BLYP run on monoclinic Cd1 Pb2 Se4 Zn1 in No. 6, 1 GPa finished: computed band gap = 1.12 eV
r2SCAN+D3(BJ) run on rhombohedral Ag1 Br1 Ca1 Te1 in No. 166 finished: formation energy = -1.43 eV per atom
SCAN0 run on orthorhombic Br3 I1 K2 Mg1 in No. 71, 1.5 GPa finished: computed band gap = 5.84 eV
r2SCAN meta-GGA run on tetragonal Mg1 Sc2 Sn2 in No. 127 finished: density of states within about 0.2 eV of the Fermi level = 0.387 states/eV per atom
DFT (PBEsol) run on SnPb5SeTe5 in Cm finished: formation energy = -0.38 eV per atom
PBEsol+D3(BJ) run on monoclinic As1 Be2 P3 Si2 in No. 6, ordering with P1 symmetry, 50% of pairs unlike (remark: doubtful: it includes the strain energy of another functional's geometry) finished: energy relative to the C2 order = 70.11 meV/atom
DFT (PBEsol) run on monoclinic Al2 C2 Ta1 in No. 15 finished: volume = 11.6 Å³ per atom
DFT (PBEsol) run on hexagonal Ga2 Ir2 Pb1 in No. 194 finished: computed band gap = 0.00 eV
SCAN run on trigonal B2 Ba1 F2 O3 in No. 157, lattice parameters set to PbB₂O₃F₂ values finished: computed band gap = 8.46 eV
PET-MAD-S 1.6+D3(BJ) (machine-learned potential) run on monoclinic Ag2 Cs3 K1 Sb2 in No. 6 (remark: without LO-TO splitting) finished: highest zone-center phonon frequency = 190 cm⁻¹
r2SCAN meta-GGA run on Ag2SrSnSe4 in I-42m finished: volume = 27.1 Å³ per atom
PET-MAD-S 1.6 (machine-learned potential) run on hexagonal In1 Y1 Zn1 in No. 194 finished: elastic Debye temperature = 315.7 K
HSE06 hybrid DFT run on rhombohedral Al3 Ga1 In3 Sb7 in No. 160 finished: computed band gap = 0.67 eV
DFT-LDA run on Mn2FeSi in I4/mmm finished: elastic constant C13 = 206.2 GPa, elastic constant C33 = 389.2 GPa, elastic constant C44 = 164.8 GPa, largest spin moment on one atom = 2.047 μB, magnetocrystalline anisotropy (positive for an easy axis) = -0.021 meV/atom, magnetocrystalline anisotropy per volume (positive for an easy axis) = -0.322 MJ/m³
rev-vdW-DF2 run on trigonal Hf4 Se5 Te5 Ti1 in No. 156, under uniaxial strain of +1.5% in the [1-100] direction, other dimensions fixed finished: density of states within about 0.4 eV of the Fermi level = 0.332 states/eV per atom, energy relative to the unstrained cell = 1.698 meV/atom, uniaxial stress, positive in tension = 1.386 GPa
HSE06 hybrid DFT run on Ag2CdSiS2Se2 in C2, +1.6% uniaxial strain along [010] finished: lattice constant a = 13.04 Å, lattice constant b = 5.782 Å, lattice constant c = 5.653 Å, density = 4.973 g/cm³, mean distance to the nearest neighbour = 2.335 Å, shortest distance from Cd to its first shell of neighbours = 2.600 Å